DFT results

Task: estimate the r2SCAN meta-GGA result for an In atom (bonded to 6 O at 2.09 to 2.36 Å) in amorphous InGaZnO4 (cooled at 270 K/ps) (defect-free, quenched sample 7) (remark: such values missed their lab check, which had only other elements; a learned potential made the glass).
Answer: quadrupole coupling C_Q of ¹¹⁵In 109 MHz and field-gradient asymmetry η 0.64

Q: What does r2SCAN meta-GGA give for an In atom (bonded to 5 O at 2.07 to 2.30 Å) in amorphous multicomponent oxide with In, Ga and Zn cations in a mole ratio of 4:2:3 (pristine, quenched model 5) (remark: such values missed their lab check, which had only other elements; a learned potential made the glass)?
A: The quadrupole coupling C_Q of ¹¹⁵In is 306 MHz and the field-gradient asymmetry η is 0.63.

Q: What does HSE06 on r2SCAN geometries give for an In atom (bonded to 5 O at 2.05 to 2.21 Å) in amorphous-phase In2O3 (pristine, quenched model 1) (remark: such values missed their lab check, which had only other elements; a learned potential made the glass; the sign means little, as η is near 1)?
A: The quadrupole coupling C_Q of ¹¹⁵In is 166 MHz.

Q: What does LAK on r2SCAN geometries give for an In atom (bonded to 6 O; to 5 O without the defect; 2.68 Å from the defect) at interstitial H (charge -1; as a hydroxyl; nearest metals Zn at 2.4 Å, Zn at 2.4 Å, In at 2.6 Å, In at 2.7 Å and In at 2.9 Å) in amorphous multicomponent oxide with In, Ga and Zn cations in a mole ratio of 3:1:2 (remark: such values missed their lab check, which had only other elements; a learned potential made the glass; the structure isn't a minimum in HSE06; it may ionize in a larger cell; metals trap two of the electrons, and in HSE06 such forms are almost never as stable as charge +1; includes a lasting rearrangement of the glass)?
A: The quadrupole coupling C_Q of ¹¹⁵In is -158 MHz.

Q: What does LAK on r2SCAN geometries give for an In atom (bonded to 5 O; 3.87 Å from the defect) at an O vacancy holding two H (charge 0; as two H on metals; the missing O was bonded to 2 In and 1 Zn; nearest metals In at 2.1 Å, In at 2.1 Å, Zn at 2.2 Å, In at 3.2 Å and Zn at 3.2 Å) in amorphous In-Ga-Zn oxide (In:Ga:Zn = 5:1:3) (remark: such values missed their lab check, which had only other elements; a learned potential made the glass)?
A: The quadrupole coupling C_Q of ¹¹⁵In is 178 MHz.

Task: estimate the r2SCAN meta-GGA result for an In atom (bonded to 6 O at 2.07 to 2.55 Å) in amorphous In-Ga-Zn oxide (In:Ga:Zn = 4:1:1) (defect-free, quenched sample 4) (remark: such values missed their lab check, which had only other elements; a learned potential made the glass).
Answer: quadrupole coupling C_Q of ¹¹⁵In -186 MHz and field-gradient asymmetry η 0.17

Task: estimate the r2SCAN meta-GGA result for an In atom (bonded to 6 O at 2.08 to 2.36 Å) in amorphous In-Ga-Zn oxide (In:Ga:Zn = 10:1:1) (defect-free, quenched sample 1) (remark: such values missed their lab check, which had only other elements; a learned potential made the glass).
Answer: quadrupole coupling C_Q of ¹¹⁵In -237 MHz and field-gradient asymmetry η 0.80

Q: What does r2SCAN with semicore states give for an In atom (bonded to 6 O at 2.06 to 2.37 Å) in a-In-Ga-O (cation ratio In:Ga = 2:1) (pristine, quenched model 1) (remark: such values missed their lab check, which had only other elements; a learned potential made the glass)?
A: The quadrupole coupling C_Q of ¹¹⁵In is -264 MHz.

Q: What does HSE06 on r2SCAN geometries give for an In atom (bonded to 6 O; 2.65 Å from the defect) at interstitial H (charge +1; as a hydroxyl; nearest metals Zn at 2.5 Å, In at 2.7 Å, Zn at 2.7 Å, In at 2.8 Å and Zn at 2.8 Å) in amorphous multicomponent oxide with In, Ga and Zn cations in a mole ratio of 3:1:1 (remark: such values missed their lab check, which had only other elements; a learned potential made the glass)?
A: The quadrupole coupling C_Q of ¹¹⁵In is 149 MHz.

Q: What does LAK on r2SCAN geometries give for an In atom (with a share of the trapped electrons; neighbours O at 2.16, 2.21 and 2.46 Å; nearest metal Ga at 3.00 Å; 1.43 Å from the defect) at an O vacancy (charge 0; the missing O was bonded to 3 In and 1 Ga; nearest metals In at 1.4 Å, Ga at 2.1 Å, In at 2.3 Å, In at 2.6 Å and Zn at 3.3 Å) in amorphous multicomponent oxide with In, Ga and Zn cations in a mole ratio of 3:2:1 (remark: such values missed their lab check, which had only other elements; a learned potential made the glass; it may ionize in a larger cell; the sign means little, as η is near 1)?
A: The quadrupole coupling C_Q of ¹¹⁵In is -281 MHz and the field-gradient asymmetry η is 0.98.